Be4SeTe4Zn (space group R3m, #160), temperature: 300 / HSE06 hybrid DFT / BTE-calculated κ_latt in the direction of easiest heat flow at 300 K (DFT-HSE06) 36.39 W/m·K / directionally averaged lattice thermal conductivity κL of the isotopically pure crystal at 300 K from the HSE06 phonon BTE 37.56 W/m·K / HSE06-BTE ratio of four-phonon to total scattering for heat-conducting modes at T = 300 K 8.0 % / phonon mean free path at which the normalized cumulative κL reaches 0.5 (BTE with HSE06, T = 300 K) 132.3 nm / lattice thermal conductivity along the a axis at 300 K from the Boltzmann transport equation with HSE06 36.39 W/m·K / HSE06 phonon thermal conductivity in the b direction at 300 K from Boltzmann transport theory 36.39 W/m·K
CsInTe2 (space group I-42d) / r2SCAN+rVV10 / net magnetization 0.00 μ_B/atom
BeMg19SSe19 (space group R3m, #160) / HSE06 hybrid DFT / theoretical smallest direct band-gap energy Eg,dir 1.47 eV
LiC6 (space group R-3m) / r2SCAN meta-GGA / bulk resistivity at room temperature 3.8 μΩ·cm; vs expt.: LiC6 (P6/mmm): resistivity 10 μΩ cm (along a, 298 K, conductivity, stage 1 intercalated graphite)
Mg2Nb6O11Yb (space group P-3m1, #164) / r2SCAN meta-GGA / bulk modulus 191 GPa
AuGaO2 (space group R-3m) / r2SCAN meta-GGA / formation enthalpy -1.33 eV/atom
BH4P (space group Pmma, #51) / r2SCAN+rVV10 / cell volume per atom 10.0 Å3/atom
Ge2Ta2Tc5 (space group P3m1, #156) / r2SCAN meta-GGA / bulk modulus 264 GPa
AgBBe3Cu5 (space group P4mm, #99) / r2SCAN meta-GGA / cell volume per atom 10.3 Å3/atom
InNb6Sb (space group Pm-3, #200) / r2SCAN meta-GGA (remark: the magnetic order is undecided) / site magnetic moment (max.) 0.05 Bohr magnetons / μ_0M_s 0.05 T / unsigned degree of spin polarisation at EF 4 % / energy of the lowest non-ferromagnetic order relative to the ferromagnetic state 1 meV per magnetic atom
HMo3O8Sc (space group P63mc, #186) / r2SCAN+U / theoretical smallest direct band-gap energy Eg,dir 2.13 eV
Hg3Mg3Rb4Te8 (space group I222, #23) / HSE06 hybrid DFT / theoretical smallest direct band-gap energy Eg,dir 2.10 eV / theoretical band gap with SOC 1.87 eV
Ga2Te5 (space group I4/m) / r2SCAN+rVV10 / formation enthalpy -0.29 eV/atom
GaNbSi (space group Fdd2, #43), spin-orbit: if heavy / r2SCAN meta-GGA / ρ(300 K) for 8 nm × 8 nm wire (r2SCAN, SOC-corrected where applicable) 36.1 μΩ·cm
AsP5Si2W2 (space group P3m1, #156), temperature: 300 / Boltzmann equation in r2SCAN+rVV10 / average κL at 300 K (BTE, r2SCAN) 60.32 W/m·K / lattice thermal conductivity along the least conductive direction at 300 K (BTE, r2SCAN) 2.08 W/m·K / r2SCAN+rVV10 anisotropy ratio (max/min) of the lattice thermal conductivity at 300 K 43.0 / r2SCAN+vdW average phonon linewidth-to-frequency ratio at 300 K 0.2 % / coherence fraction κC/(κP + κC) at 300 K from r2SCAN BTE calculations 0.00 %
KNdO2 (space group P63/mmc) / HSE06 hybrid DFT (remark: 4f levels left out) / theoretical energy band gap 5.26 eV
WMoS8 (space group P1) / DD-r2SCANH with spin-orbit coupling / Eg^dir − Eg (DD-r2SCANH) 0.10 eV
Be8Ni4Si (space group I4/m, #87) / r2SCAN meta-GGA / cell volume per atom 8.7 Å3/atom
AlAs2GaSi6 (space group R3m, #160) / r2SCAN+rVV10 / net magnetization 0.00 μ_B/atom
MgAl2SiAs4 (space group Pmc21) / G0W0 from r2SCAN (with r2SCAN's spin-orbit coupling added) / theoretical Eg^dir (G0W0+SOC) 2.46 eV / theoretical energy of the minimum direct gap above Eg in G₀W₀ with SO coupling 0.00 eV
AsTa9 (space group Cmcm, #63) / r2SCAN+rVV10, for the best-conducting or the mean polarisation (remark: above a zero of ε1 at 1.77 eV that is too damped to count) / energy of the lowest-lying plasmon mode for the most conducting or the mean polarization 21.71 eV
Ag (space group C2221) / r2SCAN meta-GGA / net magnetization 0.00 μ_B/atom
Hf3Ni2Ta (space group Fd-3m, #227) / r2SCAN meta-GGA / modulus of rigidity (G) 53 GPa / Young's modulus E 144 GPa
C6Mo2NbTi3 (space group C2/m, #12) / r2SCAN meta-GGA / modulus of rigidity (G) 204 GPa / Young's modulus E 499 GPa